At the r2SCAN molecular dynamics level, the recoil ejection of SiH3 from the surface of Si(100)-(2×1), with one H on each dimer atom, then modified (added HCl: 5.1 per nm²) (kick along the outward normal to the group SiH3 as a whole, which has 1 Si-Si bond to the surface and whose Si lies 2.39 Å below the highest atom, 1.18 nm² cell at 0 K, one trajectory after a recoil of 4.047 eV) shows a maximum atomic displacement in the slab as the SiH$_3$ clears the surface of 1.01 Å. At the r2SCAN molecular dynamics level, the recoil ejection of H2S from the surface of single-layer MoS$_2$ loaded with 8.6 nm⁻² of added H (individual trajectory after a 0.1942 eV surface-normal kick toward the vacuum on H$_2$S as a whole, linked to the slab by 1 S–Mo bond, its S located 0.66 Å below the uppermost atom, 1.40 nm² cell at 0 K) shows a maximum atomic displacement in the slab as the H$_2$S clears the surface of 1.49 Å.